1. CdCo2O3 (P3m1): revPBE (remark: not the ground state) largest spin moment on one atom 2.485 μB